Calculated properties

At the r2SCAN + SOC level, trigonal Bi₂O₂S (P3̄m1) shows a undoped carriers of each sign (900 K) of 2.5e+16 per cm³.
According to r2SCAN + SOC, orthorhombic AgTlSe (Pnma) (remark: The undoped crystal's own electrons and holes change the coefficient by 10 μV/K or more up to 10¹⁸ per cm³ at 600 K and up to 10¹⁹ at 900 K, and the second set's often at heavier doping and lower temperature too. Those values, of which some even have their sign reversed, hang on the gap, and on giving electrons and holes the same relaxation time. r2SCAN usually makes a gap too narrow. HSE06 gives these bands a gap of 0.99 eV) has a undoped carriers of each sign (600 K) of 4.9e+16 per cm³ and a undoped carriers of each sign (900 K) of 1.3e+18 per cm³.
According to HSE06 + SOC, monoclinic ScAgBaS₃ (P2₁/m) has a undoped carriers of each sign (900 K) of 2.7e+15 per cm³.
At the r2SCAN + SOC level, Au2HfTe3 (C2/m) (remark: The undoped crystal's own electrons and holes change the coefficient by 10 μV/K or more up to 10¹⁹ per cm³ at 600 K and up to 10²⁰ at 900 K, and the second set's often at heavier doping and lower temperature too. Those values, of which some even have their sign reversed, hang on the gap, and on giving electrons and holes the same relaxation time. r2SCAN usually makes a gap too narrow. HSE06 gives these bands a gap of 0.71 eV) shows a undoped carriers of each sign (300 K) of 1.2e+16 per cm³, a undoped carriers of each sign (600 K) of 2.6e+18 per cm³ and a undoped carriers of each sign (900 K) of 2e+19 per cm³.